Simulation summary

Compound	System	Theory	Remark	C_Q(¹⁷O) [MHz]	Quadrupole asymmetry parameter η
amorphous In-Ga-Zn oxide (In:Ga:Zn = 4:2:3)	O atom (neighbours Zn at 2.02 Å (which has 5 O), In at 2.09 Å (4 O), In at 2.32 Å (5 O), In at 2.33 Å (5 O); 2.53 Å from the defect) at an O vacancy (charge +2; the missing O was bonded to 1 In, 1 Ga and 1 Zn; nearest metals Zn at 2.1 Å, Ga at 2.4 Å, In at 2.5 Å, In at 3.0 Å and Zn at 3.0 Å)	r2SCAN	such values missed their lab check; a learned potential made the glass	-3.67	0.41